DFT results

compound & system & functional & remark & dissociation energy at 0 K [eV] \\
\hline
gas-phase dissociation NbPhCl4⁻ → NbPhCl3⁻ + Cl & - & ωB97M-V//ωB97X-D3(BJ) & not checked against measurements & 3.68 \\
gas-phase dissociation WCl5(thf)⁻ → WCl5⁻ + THF & thf: tetrahydrofuran & ωB97M-V//ωB97X-D3(BJ) & not checked against measurements; far from the other functionals & 0.81 \\
the gas-phase dissociation TiCl3(dmae)⁻ → TiCl3 + dmae⁻ & dmae: 2-dimethylaminoethoxo & ωB97M-V//ωB97X-D3(BJ) & not checked against measurements & 4.86 \\
gas-phase dissociation Hf(OMe)4(thf)⁺ → Hf(OMe)4 + THF⁺ & thf: tetrahydrofuran & ωB97M-V//ωB97X-D3(BJ) & not checked against measurements & 1.81 \\
gas-phase dissociation Fe(C6H6)(C4H6)⁻ → Fe(C6H6)⁻ + 1,3-C4H6 & ligand: butadiene & ωB97M-V//ωB97X-D3(BJ) & not checked against measurements; the double hybrid and the other functionals disagree; a ground state's spin is unsure; spin-contaminated; the ion is at best metastable & 1.86 \\
gas-phase dissociation SiCl3(hmds)⁺ → SiCl3⁺ + hmds & hmds: bis(trimethylsilyl)amido & ωB97M-V//ωB97X-D3(BJ) & not checked against measurements & 3.89 \\
the gas-phase dissociation BMe2(dmae)⁺ (in loosely held pieces) → BMe(dmae) + CH3⁺ & dmae: 2-dimethylaminoethoxo & ωB97M-V//ωB97X-D3(BJ) & not checked against measurements & 6.28 \\
gas-phase dissociation SbH(iPr)2⁺ → Sb(iPr)2⁺ + H & - & ωB97M-V//ωB97X-D3(BJ) & not checked against measurements & 2.12 \\
gas-phase dissociation LaCp2(SH)⁺ → LaCp2 + SH⁺ & - & ωB97M-V//ωB97X-D3(BJ) & not checked against measurements & 6.72 \\
gas-phase dissociation TiH(vinyl)3⁻ (rearranged) → Ti(vinyl)3⁻ (rearranged) + H & - & ωB97M-V//ωB97X-D3(BJ) & not checked against measurements; unsure, as CCSD(T) disagrees; a ground state's spin is unsure & 2.96 \\
gas-phase dissociation Pt(CO)2(thf)⁻ (in loosely held pieces) → Pt(CO)2⁻ + THF & thf: tetrahydrofuran & ωB97M-V//ωB97X-D3(BJ) & not checked against measurements & 0.35 \\
gas-phase dissociation TiPh(OMe)3⁺ → TiPh(OMe)2 + OCH3⁺ (rearranged) & - & ωB97M-V//ωB97X-D3(BJ) & not checked against measurements & 3.35 \\
gas-phase dissociation BMe3(OMe2)⁺ → BMe3 + Me2O⁺ & - & ωB97M-V//ωB97X-D3(BJ) & not checked against measurements & 1.63 \\
gas-phase dissociation Sc(NMe2)3⁺ → Sc(NMe2)2 + NMe2⁺ (rearranged) & - & ωB97M-V//ωB97X-D3(BJ) & not checked against measurements & 2.47 \\
the gas-phase dissociation Mg(iPr)2⁻ → Mg(iPr) + iPr⁻ & - & ωB97M-V//ωB97X-D3(BJ) & not checked against measurements & 2.56 \\
gas-phase dissociation MnCp(CO)2(N2)⁺ → MnCp(CO)(N2) + CO⁺ & - & ωB97M-V//ωB97X-D3(BJ) & not checked against measurements; the double hybrid and the other functionals disagree; a ground state's spin is unsure & 8.87 \\
gas-phase dissociation P(NEtMe)2(OH)⁺ → P(NEtMe)2⁺ + OH & - & ωB97M-V//ωB97X-D3(BJ) & not checked against measurements & 2.29 \\
gas-phase dissociation ScCl3(OMe2)⁻ → ScCl2(OMe2)⁻ (as loosely held pieces) + Cl & - & ωB97M-V//ωB97X-D3(BJ) & not checked against measurements & 5.53 \\
gas-phase dissociation W(O)Et4⁻ → W(O)Et3⁻ + C2H5 & - & ωB97M-V//ωB97X-D3(BJ) & not checked against measurements & 2.76 \\
gas-phase dissociation MnCp(C2H4)(CO)2⁺ → Mn(C2H4)(CO)2 + Cp⁺ & - & ωB97M-V//ωB97X-D3(BJ) & not checked against measurements; the double hybrid and the other functionals disagree & 5.29 \\
gas-phase dissociation PdCp2⁺ → PdCp⁺ + Cp & - & ωB97M-V//ωB97X-D3(BJ) & not checked against measurements; a structure keeps a stray imaginary mode & 3.27 \\
gas-phase fragmentation of precursor ion Cr(C2H4)(CO)5⁺ to product ion Cr(C2H4)(CO)4⁺ and neutral CO & - & ωB97M-V//ωB97X-D3(BJ) & not checked against measurements; far from the other functionals; the double hybrid and the other functionals disagree; a ground state's spin is unsure & 1.09 \\
gas-phase dissociation YCl3(PMe3)⁺ → YCl2(PMe3)⁺ + Cl & - & ωB97M-V//ωB97X-D3(BJ) & not checked against measurements & 2.34 \\
gas-phase dissociation SeH(NMe2)⁺ → SeH + NMe2⁺ (rearranged) & - & ωB97M-V//ωB97X-D3(BJ) & not checked against measurements & 0.02 \\